First-principles data

At the HISS level, a near-interface N dangling bond back-bonded to two Si for Si₃N₄ on polar Al₀.₂₅Ga₀.₇₅N faces (Si₃N₄/Al₀.₂₅Ga₀.₇₅N interface #2 (N-polar, (0001̄)), 3.4 Å on the amorphous Si₃N₄ side) (remark: one site in one model; the defect moves or rebonds away from this site; the same calculation in HSE06 missed its lab check) shows a Fermi level position above the Al₀.₂₅Ga₀.₇₅N VBM where the stable charge state changes between +1 and 0 of 1.84 eV.